Computed values

At the r2SCAN0 level, Cd2HgZnSe4 (Ima2) shows a calculated energy band gap of 2.02 eV.
According to B1WC, RbCuF6 (R-3) (on the lattice of CsCuF6) has a calculated energy band gap of 2.37 eV.
At the LDA level, SrHgIn3 (I4mm) (with the lattice vectors of SrCuIn3) shows a calculated energy band gap of 0.00 eV.
According to r²SCAN, Ta2Fe3Co (P63/mmc) has a density of states within about 0.4 eV of the Fermi energy of 1.066 states/eV per atom, a spin polarization near the Fermi level of -9.97 % and a maximum site-projected spin moment of 1.980 μ_B.
According to PBEsol, ordered Nb2WSi1.5Ge0.5 (Amm2) has a density of states within about 0.4 eV of the Fermi energy of 0.600 states/eV per atom.
According to LDA, Fe2ZnAl (I4/mmm) (ISPIN = 1) has a density of states within about 0.4 eV of the Fermi energy of 1.561 states/eV per atom.
At the r²SCAN level, In2Al6As6BiSb (Cm) (+3% shear strain between [100] and [010]) shows an E(ε) − E(0) of 2.113 meV/atom and a shear component of the stress tensor of 0.863 GPa.
According to LDA, Ag2PdO2 (Immm) ((010) plane strained biaxially by +2%, remaining dimensions unchanged) has a frequency of the lowest Γ-point optical mode (negative values denote imaginary frequencies) of 17.20 cm^-1.